Task: estimate the DD-r2SCANH with spin-orbit coupling result for cesium thallium fluoride (CsTlF₃) (R-3).
Answer: excess of the smallest direct bandgap over the fundamental bandgap at the DD-r2SCANH level 0.51 eV

Task: estimate the DD-r2SCANH with spin-orbit coupling result for ordered Cs₀.₅Rb₀.₅Cl (Fm-3m).
Answer: excess of the smallest direct bandgap over the fundamental bandgap at the DD-r2SCANH level 0.00 eV

Q: What does DD-r2SCANH with spin-orbit coupling give for Rb₂SiCl₆ (Fm-3m)?
A: The excess of the smallest direct bandgap over the fundamental bandgap at the DD-r2SCANH level is 0.00 eV.

Q: What does DD-r2SCANH with spin-orbit coupling give for Li₃SbS₄ (Pmn2₁)?
A: The excess of the smallest direct bandgap over the fundamental bandgap at the DD-r2SCANH level is 0.08 eV.

Q: What does DD-r2SCANH with spin-orbit coupling give for Na₃SbO₄ (P2/c)?
A: The excess of the smallest direct bandgap over the fundamental bandgap at the DD-r2SCANH level is 0.03 eV.

Q: What does DD-r2SCANH give for ScAl(OH)₆ (Pc)?
A: The excess of the smallest direct bandgap over the fundamental bandgap at the DD-r2SCANH level is 0.02 eV.

Task: estimate the DD-r2SCANH with spin-orbit coupling result for Na2Mg(SeO4)2·2H2O (P-1).
Answer: excess of the smallest direct bandgap over the fundamental bandgap at the DD-r2SCANH level 0.06 eV

Task: estimate the DD-r2SCANH with spin-orbit coupling result for rubidium magnesium hafnium fluoride (RbMgHfF₇) (Cmcm).
Answer: excess of the smallest direct bandgap over the fundamental bandgap at the DD-r2SCANH level 0.05 eV